We ran r²SCAN on monoclinic KBaMn3GaAs4 (space group No. 3) and found that its formation energy per atom is -0.8 eV/atom.
When monoclinic CsTlTi4V6O24 (space group No. 4) is calculated with r²SCAN+U, the volume is 15 Å³/atom.